formula; symmetry; system; theory; remark; result
Au3BaBi3; P63/m, hexagonal; -; MVS; -; D(E) averaged from about 0.4 eV below to about 0.4 eV above E_F 0.355 states/eV per atom
InLaPd; P31m, trigonal; Va_Pd⁰ center (next to 6 In and 3 La), 27-site supercell; HSE; -; D(E) averaged from about 0.4 eV below to about 0.4 eV above E_F 0.562 states/eV per atom
IrNZr3; Cmcm, orthorhombic; Sn_Zr center (15-fold site), 1 in every 18 substituted; SG4; -; D(E) averaged from about 0.4 eV below to about 0.4 eV above E_F 0.618 states/eV per atom
TaS2; R-3m; -; r²SCAN; -; D(E) averaged from about 0.4 eV below to about 0.4 eV above E_F 0.437 states/eV per atom
CuPd14Ta; P4/mmm, tetragonal; Cu_Pd⁰ center (site 5 of 5), 32-site supercell; HSE; -; D(E) averaged from about 0.4 eV below to about 0.4 eV above E_F 0.565 states/eV per atom
A15 IrNb3; -; -; GGA-PBEsol; -; D(E) averaged from about 0.4 eV below to about 0.4 eV above E_F 0.763 states/eV per atom
Rh3W; P63/mmc, hexagonal; Si_Rh center, 1 in every 18 substituted; r²SCAN; -; D(E) averaged from about 0.4 eV below to about 0.4 eV above E_F 0.683 states/eV per atom
Ge2MoSi2W; Amm2, orthorhombic; -; LDA; -; D(E) averaged from about 0.4 eV below to about 0.4 eV above E_F 0.193 states/eV per atom
MnAu2Al; P4/mmm; neutral Mn-on-Al antisite, 32-atom cell; HSE12s; not the ground state; "D(E) averaged from about 0.4 eV below to about 0.4 eV above E_F 0.275 states/eV per atom; spin polarization near E_F -18.65 %; total spin moment m_s of the cell 40.58 Bohr magnetons; maximum site-projected spin moment 4.569 Bohr magnetons"
Mg6ZnAl; C2/m; neutral Zn interstitial, 32-atom cell; GGA-PBEsol; -; D(E) averaged from about 0.4 eV below to about 0.4 eV above E_F 0.385 states/eV per atom
OSi3Ti5; P63/mcm, hexagonal; Zr_Ti center (8-fold site), doped with 3.33% zirconium; HSE; -; D(E) averaged from about 0.4 eV below to about 0.4 eV above E_F 0.367 states/eV per atom
SeTa2; P4/nmm, tetragonal; Ge_Ta center (13-fold site), doped with 6.25% germanium; rVV10; -; D(E) averaged from about 0.4 eV below to about 0.4 eV above E_F 0.506 states/eV per atom
B5Ga2N6P; R3m, rhombohedral; -; HSE; -; D(E) averaged from about 0.4 eV below to about 0.4 eV above E_F 0.012 states/eV per atom
PtS3SnTe; Cm, monoclinic; P_Te center (site 1 of 2), 1 in every 4 substituted; HSE06+D3(BJ); -; D(E) averaged from about 0.4 eV below to about 0.4 eV above E_F 0.130 states/eV per atom
HfN6TiZr4; P3m1, trigonal; Mo_Zr center (site 1 of 4), 1 in every 16 substituted; GGA-PBEsol; -; D(E) averaged from about 0.4 eV below to about 0.4 eV above E_F 0.346 states/eV per atom
C5Mo4SiW2; P3m1, trigonal; Ga_Si center, 1 in every 4 substituted; r²SCAN; -; D(E) averaged from about 0.4 eV below to about 0.4 eV above E_F 0.343 states/eV per atom